Computed values

crystal; space group; functional; remark; formation energy [eV per atom]; experimental value
NbRh; P21/m; GAM; doubtful: it includes the strain energy of another functional's geometry; -0.31; -
NiAu3As8; R-3, no. 148; HSE06 hybrid DFT; -; -0.04; -
alpha-uranium trioxide; P-3m1, no. 164; r2SCAN meta-GGA; -; -3.17; UO3 (phase not stated): formation enthalpy -294 kcal/mol, or -3.187 eV/atom (298 K)
RuCoGaGe; F-43m, no. 216; r2SCAN meta-GGA; -; -0.14; -